First-principles data

Formula; Case; Method; Remark; Result
Si4O5N2 layer on the (001) surface of silicon; mean line of the regular O atoms inside the amorphous Si4O5N2 in a stack; HSE06 ΔSCF; one small model of the interface; O 1s binding energy relative to the Si valence band maximum, calibrated to one experimental peak 532.01 eV
V_O + N near the interface of a-Al2O3 on a-InGa3Zn2O8; 0.7 Å into the amorphous Al2O3 from interface 1; r²SCAN; "one site in one model; includes a wider rearrangement of the stack; not checked against measurements"; binding energy of N relative to a free N atom (positive if bound), charge state +1 before and after binding 4.72 eV
gaseous Sn(OH)4; name: tetrahydroxotin; ωB97M-V//ωB97X-D3(BJ); -; "contribution of oxygen 2p atomic orbitals to the molecular orbital holding the excess electron in the relaxed anion 34 %; contribution of tin 5s atomic orbitals to the molecular orbital holding the excess electron in the relaxed anion 30 %; contribution of tin 5p atomic orbitals to the molecular orbital holding the excess electron in the relaxed anion 24 %; share of the attached electron's orbital in the relaxed anion not accounted for by the isolated atoms' occupied shells 6 %; r_rms (added-electron orbital, anion at its optimized geometry) 2.0 angstrom"
bare (111) face of copper; "reaction Hf(NMe2)4 → C8H23HfN4* + H* (by C-H scission; Hf(NMe2)4 = tetrakis(dimethylamido)hafnium) at a full inhibitor layer of iodoethane (bound by EtI → C2H5* + I*; 2.7 per nm²), less one molecule per cell,, 1.48 nm² cell, gas at 10 Pa"; transition-state theory on r²SCAN+rVV10; "not checked against measurements; an unconfirmed saddle; assumes that the H is carried off; with estimated vibrations"; "log10 of the net turnover frequency in s⁻¹ at 150 °C, neglecting competing reactions -1.3; log10 of the net turnover frequency in s⁻¹ at 250 °C, neglecting competing reactions -2.1; log10 of the net turnover frequency in s⁻¹ at 350 °C, neglecting competing reactions -2.6"